Calculated properties

Calculations on CaCd₅P₄ (P3̄m1) with DFT (PBEsol) yield a DOS near EF (about ±0.2 eV) of 0.098 states/eV per atom.
With hybrid DFT (HSE06), we obtain for TaNiP (P6₃/mmc) a DOS near EF (about ±0.2 eV) of 0.234 states/eV per atom, an arithmetic mean of the Voigt and Reuss shear moduli of 106.6 GPa, a Young's modulus E in the Hill approximation of 279.8 GPa, an elastic constant C11 of 411.0 GPa, an elastic constant C12 of 244.9 GPa and an elastic constant C13 of 158.9 GPa.
With PBEsol+SOC, we obtain for manganese disulfide (P3̄m1) a DOS near EF (about ±0.2 eV) of 0.358 states/eV per atom, a largest local magnetic moment (spin contribution) of 2.874 μ_B and a highest atom-resolved orbital moment mL in absolute value of 0.001 μ_B. Experimentally, MnS2 (Pa-3) has an ordered moment of 5 μB (for Mn, 4.2 K).
Calculations on ScNiCoIn (F4̄3m) (same cell size and shape as ScIrCoIn) with rev-vdW-DF2+SOC yield a DOS near EF (about ±0.2 eV) of 0.614 states/eV per atom, a largest local magnetic moment (spin contribution) of 0.827 μ_B and a highest atom-resolved orbital moment mL in absolute value of 0.062 μ_B.
Calculations on TiS (P63/mmc) with DFT (PBEsol) yield a DOS near EF (about ±0.2 eV) of 0.560 states/eV per atom and a ⟨vF⟩ of 2.758 10⁵ m/s.
With DFT (r2SCAN), we obtain for Sc₃HfAl₂C₂ (P3m1) a DOS near EF (about ±0.2 eV) of 0.492 states/eV per atom.
With r2SCAN+SOC, we obtain for HfIr₇ (Fm3̄m) a DOS near EF (about ±0.2 eV) of 0.709 states/eV per atom.
With PBEsol+SOC, we obtain for MgLuCu₂ (Fm3̄m) a DOS near EF (about ±0.2 eV) of 0.669 states/eV per atom.